Computed values

Ni₅In₂Sn in Cmmm
functional: HSE06
alloy formation enthalpy from the Cmmm parent compounds Ni₅In₃ and Ni₅Sn₃: -11.28 meV per atom